When ZrTiSi2 (Pmc21) is calculated with DFT (PBEsol) (remark: doubtful), the electronic density of states at the Fermi level N(EF) is 0.281 states/eV per atom. When NbWC2 (P-6m2) is calculated with DFT (PBEsol) (remark: doubtful), the electronic density of states at the Fermi level N(EF) is 0.366 states/eV per atom and the avg. Fermi velocity vF is 7.023 10⁵ m/s. When GeSb (P6_3/mmc) is calculated with DFT (r2SCAN), the electronic density of states at the Fermi level N(EF) is 0.401 states/eV per atom and the avg. Fermi velocity vF is 8.949 10⁵ m/s. We ran DFT (PBEsol) on LuSe (P6_3mc) and found that its electronic density of states at the Fermi level N(EF) is 1.422 states/eV per atom, its avg. Fermi velocity vF is 2.537 10⁵ m/s and its energy relative to the rock-salt phase is 514.9 meV per atom.